Computed values

crystal	symmetry	case	lab value	method	remark	computed smallest valence-to-conduction band gap at the same k-point [eV]
Ga2Al3P3As2	R3m	+1% biaxial strain in the (0001) plane, other dimensions held	-	HSEsol	-	2.022
InB3P4	Cm	-	-	HISS	doubtful	1.219
AuSr2P	Fm-3m	-	-	DFT-LDA	-	0.841
BiK3Te4	I-43m	in the K3SbTe4 lattice	-	r2SCAN0	-	1.014
Cd2YSbO6	R3	-	-	GAM	-	2.166
RhInBr6	C2	-	-	HSE06+D3	-	3.195
YLiCs2I6	Fm-3m	-	-	N12	-	3.001
RhYLiAs	F-43m	-	-	HSE	-	0.848
zinc-blende beryllium oxide	-	-	BeO (P63mc): band gap = 10.6 eV	GW (G0W0 from HSE06)	-	10.99
Mg2SrH6	P4/mmm	-	-	r²SCAN	-	3.266
YGaSe3	P3m1	on the lattice of YInSe3	-	PBE0	-	1.427
Zn5CdO6	Pmm2	-	-	M08-HX	-	5.253
Ga2In3As5	R3m	under biaxial strain of +3% in the (0001) plane	-	r²SCAN	-	0.236
stannite HgCu2SiTe4	I-42m	uniaxial [100] strain of +1.6%, laterally clamped	-	r²SCAN	-	0.242
Ga2AsSb	Pmm2	-	GaAs0.5Sb0.5 (alloy, F-43m): band gap = 0.81 eV	TASK	-	0.599
Pb2Sn4SeTe5	P3m1	-	-	TASK	-	0.668